First-principles data

I5 La1 O16 V1 [P21/c, #14] by DFT-r2SCAN -> cohesive energy 3.66 eV per atom
KTP-type TlTiO(PO4) by r2SCANh -> theoretical band gap 3.81 eV